First-principles data

r²SCAN gives double perovskite MgLa$_2$GeO$_6$ a density ρ of 6.66 g/cm^3, an energy relative to competing phases of -22 meV per atom and a cohesive energy E$_c$ of 6.17 eV per atom.
As measured, TaTe2 (C2/m) has a density of 9.4 g/cm³ (monoclinic, 298 K). r²SCAN predicts that 1T'-TaTe$_2$ [C2/m, No. 12] has a density ρ of 8.68 g/cm^3, an energy relative to competing phases of -41 meV per atom, a cohesive energy E$_c$ of 4.56 eV per atom and a D(E$_F$) of 0.37 per eV per atom.
r²SCAN predicts that HfAlF$_7$ [P2$_1$, No. 4] has a density ρ of 5.39 g/cm^3, an energy relative to competing phases of 15 meV per atom and a cohesive energy E$_c$ of 5.76 eV per atom.
r2SCAN+rVV10 predicts that AgCsTe [P2$_1$3, No. 198] has a density ρ of 5.53 g/cm^3 and a cohesive energy E$_c$ of 2.89 eV per atom.
r²SCAN predicts that LaPbO$_2$Cl [P4/mmm, No. 123] has a density ρ of 6.43 g/cm^3 and a cohesive energy E$_c$ of 5.24 eV per atom.
Experimentally, GdN (Fm-3m) has a density of 9.1 g/cm³ (NaCl type). r²SCAN predicts that GdN [Fm$\bar{3}$m, No. 225] has a density ρ of 9.24 g/cm^3, an energy relative to competing phases of -497 meV per atom, a cohesive energy E$_c$ of 6.18 eV per atom and a D(E$_F$) of 0.03 per eV per atom.
r²SCAN predicts that AuThN [I4/mmm] has a density ρ of 11.76 g/cm^3, an energy relative to competing phases of 33 meV per atom, a cohesive energy E$_c$ of 6.11 eV per atom and a D(E$_F$) of 0.22 per eV per atom.
r2SCAN+rVV10 predicts that Na2AuAs [Cmcm] has a density ρ of 6.01 g/cm^3, an energy relative to competing phases of -80 meV per atom and a cohesive energy E$_c$ of 2.84 eV per atom.
PBEsol predicts that YBC [Cmcm, No. 63] has a density ρ of 4.92 g/cm^3 and a D(E$_F$) of 0.18 per eV per atom.
In experiments on ZnTe (F-43m), the density is 5.72 g/cm³ (zincblende, 300 K) and the cohesive energy is 109 kcal/mol (ZnS type, atomization enthalpy at 298 K, thermochemical cycle). r²SCAN gives ZnTe [F-43m] a density ρ of 5.60 g/cm^3, an energy relative to competing phases of -402 meV per atom and a cohesive energy E$_c$ of 2.44 eV per atom.
When Rb3Sb (cubic) is measured, the density is 3.64 g/cm³ (X-ray density). r2SCAN+rVV10 predicts that hexagonal Rb3Sb [P63/mmc] has a density ρ of 3.28 g/cm^3, an energy relative to competing phases of -52 meV per atom and a cohesive energy E$_c$ of 1.84 eV per atom.
r2SCAN+rVV10 gives AsTeBr [C2/m, No. 12] a density ρ of 5.47 g/cm^3, an energy relative to competing phases of 20 meV per atom and a cohesive energy E$_c$ of 2.58 eV per atom.